crystal; space group; theory; spin magnetic moment of Cr [Bohr magnetons]; experiment
magnesium chromite; Cmcm; revPBE; 2.31; MgCr2O4 (phase not stated): ordered moment = 2.63 μB (for Cr, 4.2 K)